r2SCAN+rVV10 gives N-covered Cu(111) at a coverage of 4.6 N atoms/nm², starting from the clean surface (lateral cell area of 0.66 nm²) (remark: a rebuilt layer, which a real surface needn't reach; from a provisional projection) a mean N-Cu ICOHP (added N bonded to 4 Cu) of -3.06 eV and a mean N-Cu bond order ICOBI (added N bonded to 4 Cu) of 0.39. PBE0-D3(BJ)//ωB97X-D3(BJ) predicts that the gas-phase dissociation YCl3(NCMe) → YCl3 + MeCN (NCMe: acetonitrile) (remark: not checked against measurements) has a bond dissociation energy at 0 K of 1.34 eV. RPBE ΔSCF on r2SCAN+rVV10 geometries predicts that a C atom (bonded to 3 H and Al; one of 2 alike) of intact adsorbed AlMe2Cl on bare NiAl(110) (coverage 1.08 per nm²) (remark: its lab check passed, but had no case like this) has a core-level C 1s binding energy (from the Fermi level, calibrated to one measured line) of 282.93 eV. B2GP-PLYP-D3(BJ)//ωB97X-D3(BJ) predicts that the gas-phase dissociation SeH(tBu) → SeH + tBu (remark: not checked against measurements) has a bond dissociation energy at 0 K of 2.49 eV.